DFT results

| Compound | Space group | System | Theory | Electron affinity χ [eV] |
|---|---|---|---|---|
| Hf3TiS8 | P2/m | sheet, 1 layer | r2SCAN+D3(BJ) | 5.6 |
| YScN2 | P4/mmm | (110) surface, 4.7 Å film | HSE06 | 1.9 |
| (100) ZnCd₂S₃ surface | I4̄m2 | film thickness 8.1 Å | HSEsol | 4.0 |
| (100) B₃NP₂ surface | Imm2 | film thickness 9.0 Å | SCAN | 4.5 |
| BaSeS3 | P21/m | (001) surface, 20.4 Å film | PBE+D3(BJ) | 3.7 |
| ordered Sn₀.₅Ge₀.₅Se₂ | P2/m | 2D slab, 2 layers thick | revPBE+D3(BJ) | 5.7 |
| (101̄0) In₆AsP₂Sb₃ surface | P31m | film thickness 20.1 Å | WC | 4.3 |
| ferroelectric LiTaO3 | R3c | (11-20) surface, 7.7 Å film | PBEsol | 4.0 |